Calculated properties

Crystal	Symmetry	System	Theory	Result	measured
BaIn<sub>2</sub>Se<sub>4</sub>	I422	-	DFT-r2SCAN	ρ 5.08 g cm⁻³; decomposition energy (negative if stable) 30 meV per atom; cohesive energy per atom 3.66 eV/atom	-
TlTaF<sub>6</sub>	R-3	-	DFT-r2SCAN	ρ 6.38 g cm⁻³; decomposition energy (negative if stable) -50 meV per atom; cohesive energy per atom 5.12 eV/atom	-
Rb<sub>2</sub>NaCrCl<sub>6</sub>	Fm-3m	-	r2SCAN+U	ρ 2.91 g cm⁻³; decomposition energy (negative if stable) -6 meV per atom	-
LaIr2B2C	I4/mmm	-	DFT-PBE	ρ 11.64 g cm⁻³; decomposition energy (negative if stable) 63 meV per atom; cohesive energy per atom 7.10 eV/atom; N(E<sub>F</sub>) 0.39 per eV per atom	-
Cs<sub>2</sub>MgI<sub>4</sub>	P2<sub>1</sub>/m	-	r2SCAN+rVV10	ρ 4.03 g cm⁻³; decomposition energy (negative if stable) 9 meV per atom; cohesive energy per atom 2.87 eV/atom	-
K<sub>2</sub>NaAlAs<sub>2</sub>	Ibam	-	DFT-PBE	ρ 2.75 g cm⁻³; decomposition energy (negative if stable) -50 meV per atom; cohesive energy per atom 2.61 eV/atom	density = 2.85 g/cm³ (orthorhombic, X-ray density)
NiTcF<sub>6</sub>	R-3	-	r2SCAN+U	ρ 4.53 g cm⁻³	-
LaRu<sub>2</sub>B<sub>2</sub>	Fddd	NM calculation	DFT-r2SCAN	ρ 7.97 g cm⁻³; cohesive energy per atom 6.37 eV/atom; N(E<sub>F</sub>) 0.38 per eV per atom	-